Simulation summary

* aqueous half-reaction [VOF3(H2O)2] + H⁺ + e⁻ ⇌ [VF3(OH)(H2O)2]: PBE0-D3(BJ)/SMD//B3LYP-D4 with 12 explicit outer waters (remark: the method's mean absolute error on like measurements is 0.19 V; a species often fell apart among outer waters) standard reduction potential vs. SHE 0.79 V